{"formula": "RhSi (rhodium silicide)", "sg": "Pnma", "case": "freestanding [010]-oriented nanowire, 0.58 nm in diameter,, 6 atoms/cell, cell formula Rh₃Si₃, 300 K, I ∥ wire axis", "xc": "RPBE on rescaled r²SCAN geometries", "remark": "not checked against measurements", "ballistic-limit conductance (chemical potential shift Δμ = -0.2 eV) [G₀]": 2.02, "ballistic-limit conductance (chemical potential shift Δμ = -0.1 eV) [G₀]": 2.00, "ballistic-limit conductance (chemical potential shift Δμ = +0.1 eV) [G₀]": 1.52, "ballistic-limit conductance (chemical potential shift Δμ = +0.2 eV) [G₀]": 1.86}
{"formula": "ordered Ga₀.₁₂₅Al₀.₈₇₅N", "sg": "Cm", "case": "tantalum-on-aluminum substitution (TaAl), alloy with ordered site occupancy, 4b crystallographic site with 4 adjacent nitrogen atoms, 1.89 Å away on average", "xc": "r²SCAN with HSE06 band edges", "highest stable charge state [e]": 2}
{"formula": "gaseous SnClBr2⁺", "case": "singlet, cation of: dibromochlorotin", "xc": "ωB97X-D3(BJ)", "Sn–Cl distance [Å]": 2.225, "distance between the central Sn atom and a coordinating Br atom [Å]": 2.354, "Br–Sn–Br angle [°]": 122, "θ(Br–Sn–Cl) [°]": 119}
{"formula": "tetragonal (P42/nmc) Hf0.5Zr0.5O2 with Er on 6.25% of the cation sites and compensating vacancies on 1.56% of the O sites", "case": "stress-free, one quasi-random Hf15Zr15Er2O63 cell", "xc": "HSE06", "remark": "the same calculation in r2SCAN+rVV10 missed its lab check", "mean static k value at fixed strain": 50.3, "lowest principal clamped static permittivity ε^S": 20.6, "intermediate principal clamped static permittivity ε^S": 58.7, "highest principal static k value at fixed strain": 71.6}
{"formula": "Pt₂Ga₃", "sg": "P3̄m1", "case": "after r2SCAN structural relaxation", "xc": "PBEsol + Boltzmann transport with a constant relaxation time", "remark": "the same calculation in r2SCAN missed its lab check on Hall coefficients for a constant mean free path", "ordinary RH at 295 K (H ∥ a, low-field limit, negative if electron-like) [×10⁻¹⁰ m³/C]": 6.58, "ordinary part of the weak-field Hall coefficient at 295 K for H//c (RH < 0 if electron-like) [×10⁻¹⁰ m³/C]": 4.73, "ordinary Hall effect (OHE) coefficient averaged over orientations at 295 K (weak field, negative for electrons) [×10⁻¹⁰ m³/C]": 5.96}
{"formula": "beta-silicon nitride", "case": "oxygen-on-nitrogen substitution (ON), -1 charged defects on the threefold-axis N site (2c), 1×10^20 per cm³, phonon scattering by free carriers not included, mean over crystal directions", "xc": "r²SCAN + T-matrix and Boltzmann transport", "remark": "this method missed its lab check on dopants that give free carriers; the defect's scattering is probably a little low; this method makes the pure crystal's conductivity far too high", "defect contribution to the thermal resistivity at 300 K [m K/kW]": 3.9}
{"formula": "dissociation of RhOCl₂ into RhOCl and Cl in the gas phase", "xc": "ωB97M-V//ωB97X-D3(BJ)", "remark": "not checked against measurements", "D_0 [eV]": 2.65}
{"formula": "antipolar orthorhombic (Pbca) Hf0.5Zr0.5O2 with Ti on 6.25% of the cation sites", "case": "clamped to the polar phase's (111) plane at +3% biaxial strain, in its own lowest orientation, one quasi-random Hf15Zr15Ti2O64 cell", "xc": "LDA", "remark": "not checked against measurements", "pseudocubic lattice parameter, shortest axis [Å]": 5.022, "intermediate axis length of the pseudocubic unit cell [Å]": 5.057, "longest cell edge in the pseudocubic setting [Å]": 5.243}
{"formula": "gas-phase dissociation CuCp(py) → CuCp + pyridine", "case": "py: pyridine", "xc": "PBE0-D3(BJ)//ωB97X-D3(BJ)", "remark": "not checked against measurements", "D_0 [eV]": 1.64}
{"formula": "4H-SiC (P63mc) with As on 0.781% of the C sites (3.8×10²⁰ cm⁻³)", "case": "periodic array of neutral dopants, site beside 4 Si (hexagonal), at the undoped r2SCAN lattice, site symmetry 3m, no spin-orbit coupling", "xc": "TASK on r²SCAN geometries", "remark": "the same calculation in HSE06 missed its lab check; another form is close in energy, and other methods may prefer it", "rigid-band conductivity effective mass of the pure host at the same free-electron density [m₀]": 0.391, "unscreened plasma energy of the undoped host in the rigid-band approximation at the same electron concentration [eV]": 1.15}
{"formula": "c-boron nitride", "case": "Liᵢ diffusion, path: the lowest for long-range travel, charge +1", "xc": "PBEsol", "remark": "not checked against measurements", "lowest principal value of the migration dipole tensor, P_saddle − ⟨P_ground⟩ with the ground state averaged over its orientations (positive when it dilates the lattice) [eV]": -8.3, "ΔP2 (ΔP1 ≤ ΔP2 ≤ ΔP3), principal values of the saddle-point elastic dipole minus the orientation-averaged ground-state dipole, positive = expansive [eV]": 7.9, "highest principal value of the activation elastic dipole tensor (saddle point minus orientation-averaged ground state, positive for expansion) [eV]": 7.9}
{"formula": "amorphous mixed oxide of indium, gallium and zinc in the atomic proportions 1:1:4", "case": "O atom (bonded to 4 Zn at 1.92 to 2.01 Å), defect-free, melt-quenched sample 2", "xc": "LAK on r²SCAN geometries", "remark": "such values missed their lab check; a learned potential made the glass", "¹⁷O QCC (C_Q) [MHz]": 2.85}
{"formula": "Cu (copper)", "sg": "Fm3̄m", "case": "H_i–S_Cu defect pair, pair at 2.49 Å in a cell of 108 lattice sites, no bridging host atoms, 5 Cu in the first shell of H", "xc": "r2SCAN", "remark": "not checked against measurements", "E_bind (> 0 attractive, < 0 repulsive) [eV]": -0.032}
{"formula": "gas-phase dissociation NiCl2(C2H4)⁺ (rearranged) → NiCl2⁺ + C2H4", "xc": "ωB97M-V//ωB97X-D3(BJ)", "remark": "not checked against measurements; a ground state's spin is unsure; spin-contaminated", "E_diss at 0 K [eV]": 2.58}
{"formula": "bare W(110) slab", "case": "reaction Hf(NMe2)4 → Hf(NMe2)3* + NMe2* (Hf(NMe2)4 = tetrakis(dimethylamido)hafnium) at a full inhibitor layer of ethanethiol (bound by EtSH → C2H5S* + ½ H2; 6.1 per nm²), less one molecule per cell,, cell footprint 1.48 nm², gas pressure set to 10 Pa", "xc": "transition-state theory on optB88-vdW//r²SCAN+rVV10", "remark": "not checked against measurements; an unconfirmed saddle; with estimated vibrations", "log10 of the first-order rate constant for reaction of the adsorbed species, in s⁻¹, at 250 °C": -11.5}
{"formula": "ferroelectric LN", "sg": "R3c", "case": "chromium-on-niobium substitution (CrNb)", "xc": "r²SCAN with HSE06 band edges", "remark": "a charge may not be stable; this method missed its lab check on levels", "zero-phonon line for electron capture in charge state 0 [eV]": 2.53, "relaxation energy E_rel (electron capture, initial charge 0) [eV]": 1.03, "average phonon energy for electron capture in charge state 0 [meV]": 80, "lower bound on the Huang–Rhys factor S for electron capture in charge state 0": 12.9, "classical electron capture barrier for charge state 0 [eV]": 0.54, "emission FWHM at 300 K for electron capture in charge state 0 [eV]": 0.71}
{"formula": "Ca-substituted polar orthorhombic HfO₂ with Ca on 3.12% of cation sites and 1.56% of the O sites vacant to compensate it", "case": "(111) layer, +2% biaxial strain, one quasi-random Hf₃₁CaO₆₃ structure, lowest polarization-inversion path found with no constraint on the path, 32 formula units", "xc": "LDA", "remark": "not checked against measurements; the path passes a structure below both polar states", "ferroelectric switching barrier [meV per formula unit]": 28.9}
{"formula": "reaction cyclo[CH(SiH₃)CHCHCHCH]* → (Cp)* + SiH₃* on Si-terminated CoSi₂(111)", "xc": "r²SCAN+rVV10//rev-vdW-DF2", "remark": "not checked against measurements", "ΔE_rxn (species adsorbed separately) [eV]": -0.93}
{"formula": "amorphous Si2N2O with 1.7 NH2, 3.4 OH and 3.4 NH per nm²", "case": "reaction NH2* + H2O2 → OOH* + NH3 (surface group's replacement), 1.18 nm² slab cell", "xc": "rev-vdW-DF2//r²SCAN+rVV10", "remark": "not checked against measurements; its edge-sharing tetrahedra may be unusually reactive; one patch of a glass that a learned potential made", "E_rxn (separated products vs. separated reactants) [eV]": -0.46, "energy of reaction from isolated reactants to adsorbed products, before any product desorbs [eV]": -0.86, "energy of desorption of the gaseous product [eV]": 0.40}
{"formula": "baddeleyite (zirconium dioxide)", "case": "tellurium-on-oxygen substitution (TeO), at the O site with 4 Zr neighbors (average distance 2.21 Å), spin moment 0 μB in the +4 charge state and 1 μB in the +3 charge state", "xc": "HSE06", "remark": "it has rearranged away from the named sites; one charge is never the lowest (negative U); an unsure charge correction; such values missed their lab check", "emission FWHM at 0 K for electron capture in charge state +4 [eV]": 0.49}
{"formula": "non-crystalline Ti₇₂Si₁₈N₁₀", "case": "melted and then quenched", "xc": "LDA on PBEsol geometries", "remark": "a learned potential made the glass", "D(EF) [states/(eV atom)]": 0.98}
{"formula": "wurtzite zinc(II) oxide", "case": "arsenic-on-oxygen substitution (AsO), charge +1, spin 1, about C1 symmetry, nucleus: O with 4 Zn at 1.94 to 1.99 Å, 3.3 Å from the atom with the most spin", "xc": "DD-PBE0 on HSE06 geometries", "¹⁷O A_iso [MHz]": -12.2, "uniaxial hyperfine constant b of the oxygen-17 nucleus (A∥ = a + 2b) [MHz]": -5.14, "CQ(¹⁷O) [MHz]": -0.79, "Voronoi spin population of the atom [electrons]": 0.063}
{"formula": "HN(CH3)2 adsorbed on Co/Si-terminated CoSi(100)", "xc": "detailed balance with unit sticking on rev-vdW-DF2", "remark": "this method missed its lab check on binding energies", "lg(k_des/s⁻¹) at T = 200 °C": 2.4, "lg(k_des/s⁻¹) at T = 300 °C": 4.9, "lg(k_des/s⁻¹) at T = 400 °C": 6.7}
{"formula": "PbS (lead(II) sulfide)", "sg": "Fm3̄m", "case": "coherent (111) twin boundary with anions at the boundary plane, periodic images 31 Å apart", "xc": "HSE06 on r²SCAN geometries", "remark": "not checked against measurements", "computed band-gap shrinkage [eV]": 0.067, "valence band edge shift with respect to the perfect crystal [eV]": 0.037, "conduction band minimum relative to that of the pristine bulk [eV]": -0.030, "computed energy gap Eg of the pristine crystal (no fault) [eV]": 0.871}
{"formula": "HfO₂/SiO₂/strained-Si₀.₇₅Ge₀.₂₅(001) stack (Si in-plane lattice parameter)", "case": "Ge atom (bonded to 2 Si at 2.36 to 2.38 Å, 1 Ge at 2.44 Å and 1 Sb at 2.63 Å; bonded to the added Sb; 1.8 Å into the Si0.75Ge0.25 from the Si0.75Ge0.25/SiO2 interface at the channel's lower face) at a Si dangling bond (backed by two Ge and one O) with Sb in place of the Si (charge 0; at the Si0.75Ge0.25/SiO2 interface at the channel's lower face) in a stack", "xc": "HSE06 ΔSCF", "remark": "atoms' shifts narrowly missed their lab check; one small model of the interface; the alloy is an ordered stand-in", "Ge 2p binding energy shift referenced to the average in the interior of defect-free Si₀.₇₅Ge₀.₂₅ [eV]": -0.01}
{"formula": "amorphous In-Ga-Zn oxide (In:Ga:Zn = 1:4:1)", "case": "H atom (neighbours Ga at 1.56 Å (which has 3 O); nearest O at 2.56 and 2.59 Å) at an O vacancy holding one H (charge -1; as H on metal; the missing O was bonded to 1 In and 2 Ga; nearest metals Ga at 1.4 Å, In at 1.9 Å, Ga at 2.1 Å, In at 3.4 Å and Ga at 3.5 Å)", "xc": "r2SCAN", "remark": "such values missed their lab check, which had only other elements; a learned potential made the glass; metals trap two of the electrons, and in HSE06 such forms are almost never as stable as charge +1", "²H quadrupole coupling C_Q (eQV_zz/h) [MHz]": 0.074, "electric field gradient asymmetry parameter": 0.07}
{"formula": "gaseous GeCpCl2", "case": "name: dichloro(cyclopentadienyl)germanium", "xc": "ωB97M-V//ωB97X-D3(BJ)", "remark": "not checked against measurements", "AIE [eV]": 7.10}
{"formula": "Ca-substituted polar orthorhombic Hf₀.₅Zr₀.₅O₂ with Ca on 3.12% of cation sites and 1.56% of the O sites vacant to compensate it", "case": "on a (111) polar-phase template at 0% epitaxial strain, in its own energetically favored orientation, one Zr₁₆Hf₁₅CaO₆₃ quasirandom configuration", "xc": "LDA", "remark": "not checked against measurements", "pseudocubic lattice parameter, shortest axis [Å]": 5.007, "intermediate axis length of the pseudocubic unit cell [Å]": 5.034, "longest cell edge in the pseudocubic setting [Å]": 5.197}
{"formula": "zinc blende GaN with Ti on 12.5% of the cation sites and compensating vacancies on 4.17% of the cation sites", "case": "stress-free, one quasi-random Ga40Ti6N48 cell", "xc": "r2SCAN", "remark": "not checked against measurements", "lattice parameter a [Å]": 4.514}
{"formula": "C₆H₆(ads) on Mo₅Si₃(110) with Si termination", "xc": "r²SCAN+rVV10//rev-vdW-DF2", "remark": "the same calculation in rev-vdW-DF2 missed its lab check", "adsorption energy ΔE_ads (exothermic negative) [eV]": -0.62, "formation energy relative to CH₄(g) and H₂(g) [eV]": 6.65}
{"formula": "gaseous SnH2(NCMe)", "case": "name: (acetonitrile)dihydridotin", "xc": "ωB97M-V//ωB97X-D3(BJ)", "remark": "not checked against measurements", "ionisation energy (vertical) [eV]": 7.50, "AIE [eV]": 7.01, "EA (adiabatic, anion made up of loosely associated fragments) [eV]": 1.03, "vertical photodetachment energy of the anion (loosely associated fragments) [eV]": 1.59}
{"formula": "aqueous [TiO(OH)3]⁻", "case": "tetrahedral, singlet", "xc": "ωB97M-V/SMD//B3LYP-D4 with 12 explicit outer waters", "avg. total IAO charge on outer H₂O [e]": -0.29}